First-principles data

compound	space group	theory	E_form [eV per atom]
tetragonal Y₂AgAl₇	P-4m2, #115	PET-MAD-S 1.6 (machine-learned potential)	-0.32